Q: What does DFT-r2SCAN give for the (100) surface plane of HfGeO4 (P4/nbm) (10.2 Å film)?
A: The ionization energy is 7.8 eV.

Q: What does HISS give for the (100) surface plane of ZnIn2GeN4 (I-42m) (9.5 Å film)?
A: The ionization energy is 6.6 eV.